Calculated properties

compound; symmetry; system; functional; result
Zr4N3; Cmmm; -; PET-OMAD-S (machine-learned potential); V/N 13.5 Å3/atom
Ge3P4; P31c; -; PET-MAD-S 1.6 (machine-learned potential); V/N 22.3 Å3/atom
AlGaZnS3O; P1; -; DFT-PBEsol; electron band mass 0.26 m0
Pt8Re; I4/mmm; -; PET-OMat-S (machine-learned potential); V/N 15.5 Å3/atom
ZrAl2Ga; I4/mmm; -; hybrid DFT (HSE06); "N(E) within ~0.2 eV of EF 0.238 states/eV per atom; avg. Fermi velocity vF 8.648 10⁵ m/s"
InSc3Cd2O8; R-3m; -2.4% (0001) biaxial strain; DFT (r2SCAN); lattice strain Δd/d0 of the (0001) planes 1.977 %
CuAuCs4As2; C2/m; +1.5% strain applied along the [100] axis; PET-MAD-S 1.6 (machine-learned potential); "strain energy 0.527 meV atom⁻¹; stress along the uniaxial loading direction (positive for tension) 0.303 GPa"
SnCdNa2Br6; R3; -; GW (G0W0 from r2SCAN); calculated Eg^dir 4.160 eV